DFT results

[Boltzmann equation in r2SCAN+U] MgNiMnF6 [Pna21] (remark: without scattering by spins): ratio of the best direction's lattice thermal conductivity to the worst's at 300 K by the Boltzmann equation in r2SCAN+U = 1.38, lattice thermal conductivity in its worst direction at 300 K by the Boltzmann equation in r2SCAN+U = 4.14 W/(m K), mean lattice thermal conductivity in r2SCAN+U at 300 K = 5.10 W/(m K)
[Boltzmann equation in r2SCAN+U] MnAl₂O₄ (manganese(II) aluminate) [Pnma] (remark: without scattering by spins): ratio of the best direction's lattice thermal conductivity to the worst's at 300 K by the Boltzmann equation in r2SCAN+U = 2.14, lattice thermal conductivity in r2SCAN+U at 300 K in the worst direction = 4.50 W/(m K), mean lattice thermal conductivity at 300 K by the Boltzmann equation in r2SCAN+U = 7.92 W/(m K)